compound; case; method; remark; solution energy E_sol of Al from corundum and H2O, with release of monoclinic HfO2 [eV per Al]; ΔE_vac(doped) − ΔE_vac(undoped) with ΔE_vac taken as dopant-side face minus far face [eV]
free-standing HfO2 slab (parent phase: tetragonal P42/nmc, orientation: (101), cation layers: 6); indexed on a 3.6 × 3.6 × 5.2 Å cell, bare, doped with 1 Al for Hf and 1 interstitial H per 45 Å² cell, dopants in the outermost cation layer; r2SCAN on r2SCAN+rVV10 geometries; "not checked against measurements; includes the doped film's leaving its phase"; -1.321; -2.78